Simulation summary

According to r2SCAN, TiAuF6 in Fm-3m has an average volume per atom of 17 Å³/atom.
According to BEEF-vdW, VRu in Imma has a DOS within ~0.2 eV of EF of 0.946 states/eV per atom and a mean Fermi velocity ⟨vF⟩ of 3.510 10⁵ m/s.
At the PET-OMat-S (machine-learned potential) level, Sr3NiSb2O9 in P-3m1 shows a Hill-averaged shear modulus GH of 74.15 GPa, a Young's modulus (Voigt–Reuss–Hill average) of 187.5 GPa, an elastic modulus C11 of 234.3 GPa, an elastic modulus C12 of 80.75 GPa, an elastic modulus C13 of 79.09 GPa and an elastic modulus C33 of 246.1 GPa.
At the r2SCAN+rVV10 level, SnZn4SSe4 in R3m shows an E_f of -0.5 eV atom⁻¹.